Calculated properties

| Crystal | Symmetry | System | Theory | Remark | Result |
|---|---|---|---|---|---|
| monoclinic ZrO₂ | P2₁/c, No. 14 | substitutional Mg on the Zr site, [defect] = 1×10²⁰ cm⁻³, q = -2, ignoring scattering from mobile carriers | PBEsol (partly with r2SCAN force constants) + T-matrix and Boltzmann transport | the same calculation in r2SCAN missed its lab check on dopants that give free carriers; the host's anharmonic force constants fit less well than usual | mean phonon-defect scattering rate from the mass change alone (1.5 THz) 0.26 ns⁻¹; mean phonon-defect scattering rate from the mass change alone (2 THz) 0.78 ns⁻¹; mean phonon-defect scattering rate from the mass change alone (3 THz) 4.4 ns⁻¹; mean phonon-defect scattering rate from the mass change alone (4 THz) 12 ns⁻¹; mean phonon-defect scattering rate from the mass change alone (6 THz) 52 ns⁻¹; mean phonon-defect scattering rate from the mass change alone (8 THz) 55 ns⁻¹ |
| AlN | - | substitutional Pb on the Al site, [defect] = 1×10²⁰ cm⁻³, q = -1, ignoring scattering from mobile carriers | HSE06 (partly with r2SCAN force constants) + T-matrix and Boltzmann transport | the same calculation in r2SCAN missed its lab check on dopants that give free carriers | mean phonon-defect scattering rate from the mass change alone (2 THz) 11 ns⁻¹; mean phonon-defect scattering rate from the mass change alone (3 THz) 260 ns⁻¹; mean phonon-defect scattering rate from the mass change alone (4 THz) 440 ns⁻¹; mean phonon-defect scattering rate from the mass change alone (6 THz) 80 ns⁻¹; mean phonon-defect scattering rate from the mass change alone (8 THz) 57 ns⁻¹; mean phonon-defect scattering rate from the mass change alone (12 THz) 77 ns⁻¹ |
| sapphire (Al₂O₃) | - | substitutional Be on the Al site, defect charge -1, Be in a relaxed off-site position, scattering by free carriers excluded, 1e20 defects per cm³ | r2SCAN + T-matrix and Boltzmann transport | this method missed its lab check on dopants that give free carriers | mean phonon-defect scattering rate from the mass change alone (2 THz) 0.030 ns⁻¹; mean phonon-defect scattering rate from the mass change alone (3 THz) 0.15 ns⁻¹; mean phonon-defect scattering rate from the mass change alone (4 THz) 0.49 ns⁻¹; mean phonon-defect scattering rate from the mass change alone (6 THz) 2.8 ns⁻¹; mean phonon-defect scattering rate from the mass change alone (8 THz) 12 ns⁻¹; mean phonon-defect scattering rate from the mass change alone (12 THz) 20 ns⁻¹ |
| zinc-blende GaP | F-43m | Si on P's site, charge -1, no free-carrier scattering, 1e20 defects/cm³ | r2SCAN + T-matrix and Boltzmann transport | this method missed its lab check on dopants that give free carriers | mean phonon-defect scattering rate from the mass change alone (0.5 THz) 1.6e-05 ns⁻¹; mean phonon-defect scattering rate from the mass change alone (1 THz) 0.00027 ns⁻¹; mean phonon-defect scattering rate from the mass change alone (1.5 THz) 0.0015 ns⁻¹; mean phonon-defect scattering rate from the mass change alone (2 THz) 0.0062 ns⁻¹; mean phonon-defect scattering rate from the mass change alone (3 THz) 0.061 ns⁻¹ |
| 3C-SiC | - | substitutional Ni on the C site, 1×10²⁰ cm⁻³ defects in the +2 charge state, Ni displaced on relaxation into an interstitial–vacancy-like pair, without phonon–carrier scattering | HSE06 (partly with r2SCAN force constants) + T-matrix and Boltzmann transport | the same calculation in r2SCAN missed its lab check on dopants that give free carriers; from a small supercell, whose images affect the defect strongly | mean phonon-defect scattering rate from the mass change alone (2 THz) 0.20 ns⁻¹; mean phonon-defect scattering rate from the mass change alone (3 THz) 1.3 ns⁻¹; mean phonon-defect scattering rate from the mass change alone (4 THz) 5.4 ns⁻¹; mean phonon-defect scattering rate from the mass change alone (6 THz) 75 ns⁻¹; mean phonon-defect scattering rate from the mass change alone (8 THz) 120 ns⁻¹; mean phonon-defect scattering rate from the mass change alone (12 THz) 47 ns⁻¹ |
| beta-Si3N4 | P63/m | Li on Si's site, charge -3, no free-carrier scattering, 1e20 defects/cm³ | r2SCAN + T-matrix and Boltzmann transport | this method missed its lab check on dopants that give free carriers; this method makes the pure crystal's conductivity far too high | mean phonon-defect scattering rate from the mass change alone (2 THz) 0.069 ns⁻¹; mean phonon-defect scattering rate from the mass change alone (3 THz) 0.44 ns⁻¹; mean phonon-defect scattering rate from the mass change alone (4 THz) 1.0 ns⁻¹; mean phonon-defect scattering rate from the mass change alone (6 THz) 5.2 ns⁻¹; mean phonon-defect scattering rate from the mass change alone (8 THz) 16 ns⁻¹; mean phonon-defect scattering rate from the mass change alone (12 THz) 29 ns⁻¹ |
| rhombohedral ZnInGaO₄ | R3m, No. 160 | substitutional Er on the In site, ordered cell, neutral defect density 1e20 cm⁻³ | r2SCAN + T-matrix and Boltzmann transport | this method missed its lab check; the real, disordered material conducts heat much less well | mean phonon-defect scattering rate from the mass change alone (0.5 THz) 0.0033 ns⁻¹; mean phonon-defect scattering rate from the mass change alone (1 THz) 0.055 ns⁻¹; mean phonon-defect scattering rate from the mass change alone (1.5 THz) 0.37 ns⁻¹; mean phonon-defect scattering rate from the mass change alone (2 THz) 2.2 ns⁻¹; mean phonon-defect scattering rate from the mass change alone (3 THz) 11 ns⁻¹; mean phonon-defect scattering rate from the mass change alone (4 THz) 20 ns⁻¹ |
| GaN | - | substitutional Br on the N site, [defect] = 1×10²⁰ cm⁻³, q = +2, ignoring scattering from mobile carriers | r2SCAN + T-matrix and Boltzmann transport | this method missed its lab check on dopants that give free carriers | mean phonon-defect scattering rate from the mass change alone (1 THz) 0.042 ns⁻¹; mean phonon-defect scattering rate from the mass change alone (1.5 THz) 0.23 ns⁻¹; mean phonon-defect scattering rate from the mass change alone (2 THz) 0.79 ns⁻¹; mean phonon-defect scattering rate from the mass change alone (3 THz) 5.8 ns⁻¹; mean phonon-defect scattering rate from the mass change alone (4 THz) 30 ns⁻¹; mean phonon-defect scattering rate from the mass change alone (6 THz) 13 ns⁻¹ |
| Si | - | substitutional Er atom, defect charge -1, Er in a relaxed off-site position, scattering by free carriers excluded, 1e20 defects per cm³ | PBEsol (partly with r2SCAN force constants) + T-matrix and Boltzmann transport | the same calculation in r2SCAN missed its lab check on dopants that give free carriers; from a small supercell, whose images affect the defect strongly; rough, as it relaxed to another structure than r2SCAN's; that move may be an artifact of one k-point; rough, as its distortion may be an artifact of one k-point | mean phonon-defect scattering rate from the mass change alone (1 THz) 1.1 ns⁻¹; mean phonon-defect scattering rate from the mass change alone (1.5 THz) 10 ns⁻¹; mean phonon-defect scattering rate from the mass change alone (2 THz) 140 ns⁻¹; mean phonon-defect scattering rate from the mass change alone (3 THz) 90 ns⁻¹; mean phonon-defect scattering rate from the mass change alone (4 THz) 51 ns⁻¹; mean phonon-defect scattering rate from the mass change alone (6 THz) 57 ns⁻¹ |
| zinc-blende Ge₀.₅Si₀.₅ | F4̄3m, No. 216 | substitutional vanadium on the Si site, ordered structure, charge state -1, 2 unpaired electrons, free-carrier scattering neglected, defect concentration 1 × 10²⁰ cm⁻³ | PBEsol (partly with r2SCAN force constants) + T-matrix and Boltzmann transport | the same calculation in r2SCAN missed its lab check on dopants that give free carriers; leaves out scattering by the defect's spin or reorientation; from a small supercell, whose images affect the defect strongly; the real, disordered material conducts heat much less well | mean phonon-defect scattering rate from the mass change alone (0.5 THz) 0.0012 ns⁻¹; mean phonon-defect scattering rate from the mass change alone (1 THz) 0.022 ns⁻¹; mean phonon-defect scattering rate from the mass change alone (1.5 THz) 0.14 ns⁻¹; mean phonon-defect scattering rate from the mass change alone (2 THz) 0.93 ns⁻¹; mean phonon-defect scattering rate from the mass change alone (3 THz) 6.2 ns⁻¹; mean phonon-defect scattering rate from the mass change alone (4 THz) 3.8 ns⁻¹ |
| MgO | - | substitutional Ag on the Mg site, [defect] = 1×10²⁰ cm⁻³, q = -1, ignoring scattering from mobile carriers | HSE06 (partly with r2SCAN force constants) + T-matrix and Boltzmann transport | the same calculation in r2SCAN missed its lab check on dopants that give free carriers | mean phonon-defect scattering rate from the mass change alone (2 THz) 1.7 ns⁻¹; mean phonon-defect scattering rate from the mass change alone (3 THz) 19 ns⁻¹; mean phonon-defect scattering rate from the mass change alone (4 THz) 250 ns⁻¹; mean phonon-defect scattering rate from the mass change alone (6 THz) 80 ns⁻¹; mean phonon-defect scattering rate from the mass change alone (8 THz) 29 ns⁻¹; mean phonon-defect scattering rate from the mass change alone (12 THz) 21 ns⁻¹ |
| cubic BAs | - | substitutional Si on the As site, [defect] = 1×10²⁰ cm⁻³, q = -1, ignoring scattering from mobile carriers | HSE06 (partly with r2SCAN force constants) + T-matrix and Boltzmann transport | the same calculation in r2SCAN missed its lab check on dopants that give free carriers | mean phonon-defect scattering rate from the mass change alone (1.5 THz) 0.079 ns⁻¹; mean phonon-defect scattering rate from the mass change alone (2 THz) 0.25 ns⁻¹; mean phonon-defect scattering rate from the mass change alone (3 THz) 1.3 ns⁻¹; mean phonon-defect scattering rate from the mass change alone (4 THz) 4.6 ns⁻¹; mean phonon-defect scattering rate from the mass change alone (6 THz) 31 ns⁻¹; mean phonon-defect scattering rate from the mass change alone (8 THz) 55 ns⁻¹ |
| zinc-blende AlAs | F-43m | Sb on Al's site, charge +2, no free-carrier scattering, 1e20 defects/cm³ | PBEsol (partly with r2SCAN force constants) + T-matrix and Boltzmann transport | the same calculation in r2SCAN missed its lab check on dopants that give free carriers; from a small supercell, whose images affect the defect strongly | mean phonon-defect scattering rate from the mass change alone (0.5 THz) 0.034 ns⁻¹; mean phonon-defect scattering rate from the mass change alone (1 THz) 0.81 ns⁻¹; mean phonon-defect scattering rate from the mass change alone (1.5 THz) 10 ns⁻¹; mean phonon-defect scattering rate from the mass change alone (2 THz) 85 ns⁻¹; mean phonon-defect scattering rate from the mass change alone (3 THz) 28 ns⁻¹; mean phonon-defect scattering rate from the mass change alone (4 THz) 24 ns⁻¹ |
| cubic BN | F4̄3m, No. 216 | substitutional As on the N site, neutral, defect concentration 1 × 10²⁰ cm⁻³ | PBEsol (partly with r2SCAN force constants) + T-matrix and Boltzmann transport | the same calculation in r2SCAN missed its lab check | mean phonon-defect scattering rate from the mass change alone (3 THz) 0.68 ns⁻¹; mean phonon-defect scattering rate from the mass change alone (4 THz) 2.7 ns⁻¹; mean phonon-defect scattering rate from the mass change alone (6 THz) 30 ns⁻¹; mean phonon-defect scattering rate from the mass change alone (8 THz) 320 ns⁻¹; mean phonon-defect scattering rate from the mass change alone (12 THz) 120 ns⁻¹; mean phonon-defect scattering rate from the mass change alone (16 THz) 72 ns⁻¹ |
| tetragonal rutile SnO₂ | - | substitutional Na on the Sn site, [defect] = 1×10²⁰ cm⁻³, q = -3, ignoring scattering from mobile carriers | r2SCAN + T-matrix and Boltzmann transport | this method missed its lab check on dopants that give free carriers; the change in the bonds probably reaches beyond the atoms calculated | mean phonon-defect scattering rate from the mass change alone (1.5 THz) 0.46 ns⁻¹; mean phonon-defect scattering rate from the mass change alone (2 THz) 1.5 ns⁻¹; mean phonon-defect scattering rate from the mass change alone (3 THz) 7.9 ns⁻¹; mean phonon-defect scattering rate from the mass change alone (4 THz) 28 ns⁻¹; mean phonon-defect scattering rate from the mass change alone (6 THz) 60 ns⁻¹; mean phonon-defect scattering rate from the mass change alone (8 THz) 39 ns⁻¹ |
| InP | - | substitutional Y on the In site, neutral, defect concentration 1 × 10²⁰ cm⁻³ | r2SCAN + T-matrix and Boltzmann transport | this method missed its lab check | mean phonon-defect scattering rate from the mass change alone (0.5 THz) 0.0026 ns⁻¹; mean phonon-defect scattering rate from the mass change alone (1 THz) 0.057 ns⁻¹; mean phonon-defect scattering rate from the mass change alone (1.5 THz) 0.55 ns⁻¹; mean phonon-defect scattering rate from the mass change alone (2 THz) 4.5 ns⁻¹; mean phonon-defect scattering rate from the mass change alone (3 THz) 13 ns⁻¹ |
| bixbyite In₂O₃ | Ia3̄, No. 206 | substitutional Pt on the In site, In site with S₆ symmetry, charge state +1, free-carrier scattering neglected, defect concentration 1 × 10²⁰ cm⁻³ | PBEsol (partly with r2SCAN force constants) + T-matrix and Boltzmann transport | the same calculation in r2SCAN missed its lab check on dopants that give free carriers | mean phonon-defect scattering rate from the mass change alone (0.5 THz) 0.0086 ns⁻¹; mean phonon-defect scattering rate from the mass change alone (1 THz) 0.16 ns⁻¹; mean phonon-defect scattering rate from the mass change alone (1.5 THz) 1.1 ns⁻¹; mean phonon-defect scattering rate from the mass change alone (2 THz) 6.7 ns⁻¹; mean phonon-defect scattering rate from the mass change alone (3 THz) 30 ns⁻¹; mean phonon-defect scattering rate from the mass change alone (4 THz) 26 ns⁻¹ |
| cubic C | Fd3̄m, No. 227 | substitutional Pd atom, [defect] = 1×10²⁰ cm⁻³, q = +2, ignoring scattering from mobile carriers | r2SCAN + T-matrix and Boltzmann transport | this method missed its lab check on dopants that give free carriers | mean phonon-defect scattering rate from the mass change alone (4 THz) 4.5 ns⁻¹; mean phonon-defect scattering rate from the mass change alone (6 THz) 64 ns⁻¹; mean phonon-defect scattering rate from the mass change alone (8 THz) 860 ns⁻¹; mean phonon-defect scattering rate from the mass change alone (12 THz) 120 ns⁻¹; mean phonon-defect scattering rate from the mass change alone (16 THz) 62 ns⁻¹; mean phonon-defect scattering rate from the mass change alone (24 THz) 76 ns⁻¹ |
| alpha-Ga₂O₃ | - | substitutional Ti on the Ga site, [defect] = 1×10²⁰ cm⁻³, q = +1, ignoring scattering from mobile carriers | PBEsol (partly with r2SCAN force constants) + T-matrix and Boltzmann transport | the same calculation in r2SCAN missed its lab check on dopants that give free carriers | mean phonon-defect scattering rate from the mass change alone (1.5 THz) 0.027 ns⁻¹; mean phonon-defect scattering rate from the mass change alone (2 THz) 0.092 ns⁻¹; mean phonon-defect scattering rate from the mass change alone (3 THz) 0.62 ns⁻¹; mean phonon-defect scattering rate from the mass change alone (4 THz) 4.0 ns⁻¹; mean phonon-defect scattering rate from the mass change alone (6 THz) 11 ns⁻¹; mean phonon-defect scattering rate from the mass change alone (8 THz) 15 ns⁻¹ |
| ZnO | - | substitutional Li on the Zn site, [defect] = 1×10²⁰ cm⁻³, q = -1, ignoring scattering from mobile carriers | HSE06 (partly with r2SCAN force constants) + T-matrix and Boltzmann transport | the same calculation in r2SCAN missed its lab check on dopants that give free carriers | mean phonon-defect scattering rate from the mass change alone (1.5 THz) 0.53 ns⁻¹; mean phonon-defect scattering rate from the mass change alone (2 THz) 1.5 ns⁻¹; mean phonon-defect scattering rate from the mass change alone (3 THz) 8.8 ns⁻¹; mean phonon-defect scattering rate from the mass change alone (4 THz) 29 ns⁻¹ |
| zinc-blende BP | F-43m | H on P's site, neutral, H relaxed off the site, 1e20 defects/cm³ | r2SCAN + T-matrix and Boltzmann transport | this method missed its lab check | mean phonon-defect scattering rate from the mass change alone (1.5 THz) 0.031 ns⁻¹; mean phonon-defect scattering rate from the mass change alone (2 THz) 0.096 ns⁻¹; mean phonon-defect scattering rate from the mass change alone (3 THz) 0.46 ns⁻¹; mean phonon-defect scattering rate from the mass change alone (4 THz) 1.4 ns⁻¹; mean phonon-defect scattering rate from the mass change alone (6 THz) 6.7 ns⁻¹; mean phonon-defect scattering rate from the mass change alone (8 THz) 26 ns⁻¹ |
| zinc-blende GaAs | F-43m | Cr on Ga's site, charge -1, 4 unpaired electrons, no free-carrier scattering, 1e20 defects/cm³ | r2SCAN + T-matrix and Boltzmann transport | this method missed its lab check on dopants that give free carriers; leaves out scattering by the defect's spin or reorientation; rough, as its electronic state depends on the k-points; sensitive to a small gap between the defect's levels | mean phonon-defect scattering rate from the mass change alone (0.5 THz) 0.00071 ns⁻¹; mean phonon-defect scattering rate from the mass change alone (1 THz) 0.013 ns⁻¹; mean phonon-defect scattering rate from the mass change alone (1.5 THz) 0.10 ns⁻¹; mean phonon-defect scattering rate from the mass change alone (2 THz) 0.73 ns⁻¹; mean phonon-defect scattering rate from the mass change alone (3 THz) 3.5 ns⁻¹; mean phonon-defect scattering rate from the mass change alone (4 THz) 0.55 ns⁻¹ |
| zinc-blende AlP | F4̄3m, No. 216 | substitutional B on the Al site, neutral, defect concentration 1 × 10²⁰ cm⁻³ | r2SCAN + T-matrix and Boltzmann transport | this method missed its lab check | mean phonon-defect scattering rate from the mass change alone (1 THz) 0.012 ns⁻¹; mean phonon-defect scattering rate from the mass change alone (1.5 THz) 0.062 ns⁻¹; mean phonon-defect scattering rate from the mass change alone (2 THz) 0.21 ns⁻¹; mean phonon-defect scattering rate from the mass change alone (3 THz) 1.5 ns⁻¹; mean phonon-defect scattering rate from the mass change alone (4 THz) 7.5 ns⁻¹; mean phonon-defect scattering rate from the mass change alone (6 THz) 33 ns⁻¹ |